Computed values

Within r²SCAN, Ge at the In position (site 4 of 6) in In6Ag2Au5Sb2 (#1) (on 1 of 12 sublattice sites) is found to have an a-axis length of 4.526 Å, a cell length b of 6.613 Å, a lattice parameter c of 12.42 Å, a mean distance between the dopant and its 10 nearest neighbours of 3.082 Å and a relative change in volume per atom of -0.714 %.
ZrTiTa2Si8 (C2) was studied in r²SCAN, where its a-axis length equals 3.576 Å, its cell length b equals 14.13 Å and its lattice parameter c equals 7.192 Å.
Ge at the As position in Th3P4-type Th3As4 (on 1 of 16 sublattice sites) was studied in r²SCAN, where its a-axis length equals 8.905 Å, its mean distance between the dopant and its 9 nearest neighbours equals 3.164 Å and its relative change in volume per atom equals 0.013 %.
Within r²SCAN, Zn3Ir3Mg2 (#38) is found to have an a-axis length of 2.866 Å, a cell length b of 11.85 Å and a lattice parameter c of 6.999 Å.
Zn substituting for Ge in Sr2Pt3Al4Ge (P-4m2) (1 in 4) was studied in r²SCAN, where its a-axis length equals 4.396 Å, its lattice parameter c equals 10.35 Å, its mean distance between the dopant and its 4 nearest neighbours equals 2.586 Å and its relative change in volume per atom equals 0.138 %.
Within r²SCAN, Se at the Te position (site 6 of 7) in Hg6CdTe7 (#8) (on 1 of 21 sublattice sites) is found to have an a-axis length of 8.028 Å, a cell length b of 4.633 Å, a lattice parameter c of 26.63 Å, a mean distance between the dopant and its 4 nearest neighbours of 2.716 Å and a relative change in volume per atom of -0.837 %.
Within r²SCAN, Ag at the Pt position in PtCs2H4 (#136) (on 1 of 4 sublattice sites) is found to have an a-axis length of 6.198 Å, a lattice parameter c of 8.877 Å, a mean distance between the dopant and its 4 nearest neighbours of 1.766 Å and a relative change in volume per atom of 1.213 %.
Zr at the Y position (17-fold site) in Ga8Ag3Y3 (#12) (on 1 of 6 sublattice sites) was studied in r²SCAN, where its a-axis length equals 13.60 Å, its cell length b equals 9.485 Å, its lattice parameter c equals 4.233 Å, its mean distance between the dopant and its 17 nearest neighbours equals 3.219 Å and its relative change in volume per atom equals -1.282 %.
Within r²SCAN, Cu at the Ag position in Al3AgAs2Te2 (#115) (on 1 of 4 sublattice sites) is found to have an a-axis length of 4.142 Å, a lattice parameter c of 12.21 Å, a mean distance between the dopant and its 4 nearest neighbours of 2.596 Å and a relative change in volume per atom of -1.493 %.
Within r²SCAN, As at the Sb position in chalcopyrite ZnSiSb2 (on 1 of 32 sublattice sites) is found to have an a-axis length of 6.050 Å, a lattice parameter c of 11.91 Å, a mean distance between the dopant and its 4 nearest neighbours of 2.458 Å and a relative change in volume per atom of -0.727 %.
Within r²SCAN, ZnCuTe2 (#156) is found to have an a-axis length of 4.176 Å, a lattice parameter c of 7.057 Å, a calculated density of 5.984 g cm⁻³, an average nearest-neighbour interatomic distance of 2.575 Å and a shortest interatomic distance of 2.559 Å.
Zr2Co2Au (P4/mbm) was studied in r²SCAN, where its a-axis length equals 7.002 Å, its lattice parameter c equals 3.255 Å, its calculated density equals 10.35 g cm⁻³, its average nearest-neighbour interatomic distance equals 2.604 Å and its shortest interatomic distance equals 2.569 Å.